First-principles data

potassium tetrasilicate in No. 176 by HSE06 => theoretical band gap 6.64 eV